{"formula": "Rb2PuBr4F2", "sg": "C2/m", "xc": "hybrid DFT (HSE06)", "calculated energy band gap [eV]": 2.14}
{"formula": "NaNd(SO4)2", "sg": "P-1", "xc": "hybrid DFT (HSE06)", "remark": "4f levels left out", "calculated energy band gap [eV]": 7.52}
{"formula": "C4H6CoN14", "sg": "P-1", "xc": "hybrid DFT (HSE06)", "calculated energy band gap [eV]": 3.63}
{"formula": "Dy3CuSiS7", "sg": "P63", "xc": "hybrid DFT (HSE06)", "remark": "4f levels left out", "calculated energy band gap [eV]": 2.72}